Calculated properties

At the ωB97X-D3(BJ) level, the vapor-phase conversion of MoO₂Br₂ and GeH₃ into MoO₂Br and GeH₃Br by an abstraction mechanism shows a Hirshfeld charge on the Mo in the first product of 0.83 e, a Ge-Br distance (new bond in the second product) of 2.30 Å, a Ge-Br Mayer bond order (new bond in the second product) of 1.01 and a Hirshfeld charge on the Ge in the second product of 0.30 e.